{"compound": "CoCu5", "space_group": "Cmmm", "method": "HSE06", "V/N [A^3/atom]": 12.1}
{"compound": "SnGe", "space_group": "R-3m", "system": "at 2 GPa", "method": "PET-MAD-S 1.6 (machine-learned potential)", "V/N [A^3/atom]": 28.3}
{"compound": "Sn5Ge4Si", "space_group": "Imm2", "system": "at 4 gigapascals", "method": "r²SCAN+SOC", "V/N [A^3/atom]": 26.6}
{"compound": "hafnium indium carbide MAX phase", "space_group": "P63/mmc", "system": "at 16 gigapascals", "method": "TPSS", "V/N [A^3/atom]": 15.9}
{"compound": "CsRbS2", "space_group": "Imm2", "method": "PBEsol", "V/N [A^3/atom]": 38.6}
{"compound": "LaCuAl2Ga", "space_group": "I4mm", "system": "+1.5% biaxial strain in the (001) plane", "method": "MACE-MPA-0 (machine-learned potential)", "V/N [A^3/atom]": 19.9}
{"compound": "LaRhAl4Si2 (lanthanum rhodium aluminum silicide)", "space_group": "P4/mmm", "method": "SG4", "V/N [A^3/atom]": 17.8}
{"compound": "RbLi2Bi intermetallic", "space_group": "R-3m", "method": "WC", "V/N [A^3/atom]": 31.2}
{"compound": "Bi3ScSe3Te3", "space_group": "R3m", "method": "r²SCAN+rVV10", "V/N [A^3/atom]": 30.8}
{"compound": "SnSiO4", "space_group": "Cmmm", "method": "rigid-ion Morse (force field)", "V/N [A^3/atom]": 10.1}
{"compound": "AgHg2GaTe4", "space_group": "I-42m", "system": "+2.4% biaxial strain in the (001) plane", "method": "PBEsol", "V/N [A^3/atom]": 32.5}
{"compound": "SnTiSe2Te2", "space_group": "P2/m", "method": "optB88-vdW", "V/N [A^3/atom]": 29.0}
{"compound": "Ge5S4Se", "space_group": "R-3m", "method": "HISS+SOC", "V/N [A^3/atom]": 20.2}
{"compound": "ZnCdS2", "space_group": "P-4m2", "method": "PBEsol", "V/N [A^3/atom]": 21.8}
{"compound": "TaPt intermetallic", "space_group": "P4/nmm", "method": "PBEsol", "V/N [A^3/atom]": 16.4}
{"compound": "SrCaAu2Al2 intermetallic", "space_group": "P-3m1", "method": "LDA", "V/N [A^3/atom]": 22.1}